Calculated properties

compound; space group; theory; bulk modulus [GPa]
UNCl₃; Cmcm; r²SCAN+rVV10; 37
BaSm₂Te₄; Pnma; r²SCAN+rVV10; 41